CuNi5Sb2 in I4/mmm; RPA@r²SCAN; mixing enthalpy with respect to Pm-3m Ni3Sb and Pm-3m Cu3Sb: 12.75 meV per atom